Computed values

Sn2La5N2 in P4/mmm; r2SCAN+rVV10; 5p orbital population per Sn atom (occupied states): 3.1; occupied Sn 5p band centre relative to EF: -1.49 eV; 2p orbital population per N atom (occupied states): 3.9; occupied N 2p band centre relative to EF: -2.82 eV
3R-NbS2; r2SCAN+rVV10; 4d orbital population per Nb atom (occupied states): 4.0; 3p orbital population per S atom (occupied states): 4.4; centroid of the occupied S 3p PDOS (E_VBM = 0): -2.93 eV
C7H16ClNO4 in P21; r2SCAN+rVV10; 2p orbital population per N atom (occupied states): 3.6; centroid of the occupied N 2p PDOS (E_VBM = 0): -7.12 eV; 3p orbital population per Cl atom (occupied states): 5.7; centroid of the occupied Cl 3p PDOS (E_VBM = 0): -0.68 eV
Y8SiAs3Te4 in R-3m; r2SCAN+rVV10; 4d orbital population per Y atom (occupied states): 2.1; 3p orbital population per Si atom (occupied states): 3.3; occupied Si 3p band centre relative to EF: -2.01 eV; 4s orbital population per As atom (occupied states): 1.5; occupied As 4s band centre relative to EF: -11.34 eV; 4p orbital population per As atom (occupied states): 4.0
C14H12ClNO2 in P-1; r2SCAN+rVV10; 2p orbital population per N atom (occupied states): 3.7; centroid of the occupied N 2p PDOS (E_VBM = 0): -6.00 eV; 3p orbital population per Cl atom (occupied states): 5.1; centroid of the occupied Cl 3p PDOS (E_VBM = 0): -3.32 eV
SrNiAgGe2 in I-4m2; r²SCAN; 4p orbital population per Ge atom (occupied states): 3.4; occupied Ge 4p band centre relative to EF: -2.84 eV
Zr2Rb5F13 in C2/m; r²SCAN; 4p orbital population per Rb atom (occupied states): 6.0; centroid of the occupied Rb 4p PDOS (E_VBM = 0): -6.79 eV; 4d orbital population per Zr atom (occupied states): 1.5; centroid of the occupied Zr 4d PDOS (E_VBM = 0): -2.38 eV; 2p orbital population per F atom (occupied states): 5.7; centroid of the occupied F 2p PDOS (E_VBM = 0): -1.25 eV
C4H3N3O in Pna21; r2SCAN+rVV10; 2p orbital population per N atom (occupied states): 3.4; centroid of the occupied N 2p PDOS (E_VBM = 0): -5.19 eV
Rb3AcBi2Se6 in C2/m; r2SCAN+rVV10; 4p orbital population per Rb atom (occupied states): 6.0; centroid of the occupied Rb 4p PDOS (E_VBM = 0): -10.32 eV; 6s orbital population per Bi atom (occupied states): 2.0; centroid of the occupied Bi 6s PDOS (E_VBM = 0): -9.53 eV; 6p orbital population per Bi atom (occupied states): 2.2; 6d orbital population per Ac atom (occupied states): 1.8
La8SiBi5 in I-4; r2SCAN+rVV10; 6s orbital population per Bi atom (occupied states): 1.6; occupied Bi 6s band centre relative to EF: -10.90 eV; 6p orbital population per Bi atom (occupied states): 3.6; occupied Bi 6p band centre relative to EF: -2.48 eV
La2ScPd9 in P4/mmm; r²SCAN; 4d orbital population per Pd atom (occupied states): 9.3; occupied Pd 4d band centre relative to EF: -2.68 eV
C10H26IKN2O6 in P-1; r2SCAN+rVV10; 3p orbital population per K atom (occupied states): 6.0; centroid of the occupied K 3p PDOS (E_VBM = 0): -11.44 eV; 2p orbital population per C atom (occupied states): 2.8; centroid of the occupied C 2p PDOS (E_VBM = 0): -5.52 eV; 2p orbital population per O atom (occupied states): 4.8; centroid of the occupied O 2p PDOS (E_VBM = 0): -3.11 eV
La4Ru2In in P1; r²SCAN; 5d orbital population per La atom (occupied states): 2.1; occupied La 5d band centre relative to EF: -1.91 eV; 4f orbital population per La atom (occupied states): 0.2; occupied La 4f band centre relative to EF: -1.80 eV; 4d orbital population per Ru atom (occupied states): 7.4; occupied Ru 4d band centre relative to EF: -2.23 eV
C13H19ClO3 in P21; r2SCAN+rVV10; 2p orbital population per C atom (occupied states): 2.8; centroid of the occupied C 2p PDOS (E_VBM = 0): -4.80 eV; 1s orbital population per H atom (occupied states): 0.7; centroid of the occupied H 1s PDOS (E_VBM = 0): -5.02 eV; 2p orbital population per O atom (occupied states): 4.5; centroid of the occupied O 2p PDOS (E_VBM = 0): -3.98 eV
SnGaAg in Cm; r²SCAN; 5s orbital population per Sn atom (occupied states): 1.6; occupied Sn 5s band centre relative to EF: -6.74 eV; 5p orbital population per Sn atom (occupied states): 2.5; occupied Sn 5p band centre relative to EF: -3.28 eV
AlAg3Mg2 in Cmmm; r²SCAN; 4d orbital population per Ag atom (occupied states): 9.8; occupied Ag 4d band centre relative to EF: -5.73 eV; 3p orbital population per Al atom (occupied states): 3.0; occupied Al 3p band centre relative to EF: -3.55 eV
GaNa3K6P4 in P63/mmc; r2SCAN+rVV10; 3p orbital population per K atom (occupied states): 6.0; centroid of the occupied K 3p PDOS (E_VBM = 0): -14.65 eV; 4s orbital population per Ga atom (occupied states): 1.1; centroid of the occupied Ga 4s PDOS (E_VBM = 0): -6.78 eV; 4p orbital population per Ga atom (occupied states): 2.2; 3p orbital population per P atom (occupied states): 4.6
Pb3AsO4Br3 in R3m; r2SCAN+rVV10; 4p orbital population per As atom (occupied states): 1.2; centroid of the occupied As 4p PDOS (E_VBM = 0): -4.86 eV; 2p orbital population per O atom (occupied states): 4.9; centroid of the occupied O 2p PDOS (E_VBM = 0): -2.71 eV; 4p orbital population per Br atom (occupied states): 5.4; centroid of the occupied Br 4p PDOS (E_VBM = 0): -1.23 eV
RhLa2Se in Cmcm; r2SCAN+rVV10; 4p orbital population per Se atom (occupied states): 4.5; occupied Se 4p band centre relative to EF: -4.27 eV
ZnRb2Si2O6 in C2221; r²SCAN; 2p orbital population per O atom (occupied states): 5.2; centroid of the occupied O 2p PDOS (E_VBM = 0): -2.40 eV
NiTeO4 in Imma; r2SCAN+U; 3d orbital population per Ni atom (occupied states): 8.2; centroid of the occupied Ni 3d PDOS (E_VBM = 0): -2.68 eV; 5s orbital population per Te atom (occupied states): 0.8; centroid of the occupied Te 5s PDOS (E_VBM = 0): -10.24 eV; 5p orbital population per Te atom (occupied states): 1.3; centroid of the occupied Te 5p PDOS (E_VBM = 0): -6.16 eV
Au2LaBa in Pmn21; r²SCAN; 5p orbital population per Ba atom (occupied states): 6.0; occupied Ba 5p band centre relative to EF: -14.14 eV; 5d orbital population per La atom (occupied states): 2.3; occupied La 5d band centre relative to EF: -2.32 eV; 4f orbital population per La atom (occupied states): 0.2; occupied La 4f band centre relative to EF: -2.62 eV
Pd4MnSb in C2/m; r²SCAN; 3d orbital population per Mn atom (occupied states): 5.4; occupied Mn 3d band centre relative to EF: -3.29 eV; 4d orbital population per Pd atom (occupied states): 9.4; occupied Pd 4d band centre relative to EF: -2.93 eV; 5s orbital population per Sb atom (occupied states): 1.5; occupied Sb 5s band centre relative to EF: -10.42 eV
Ba2Sr2CaTi5O15 in Pm; r²SCAN; 5p orbital population per Ba atom (occupied states): 5.9; centroid of the occupied Ba 5p PDOS (E_VBM = 0): -10.25 eV; 3d orbital population per Ti atom (occupied states): 2.0; centroid of the occupied Ti 3d PDOS (E_VBM = 0): -3.26 eV; 2p orbital population per O atom (occupied states): 5.1; centroid of the occupied O 2p PDOS (E_VBM = 0): -2.27 eV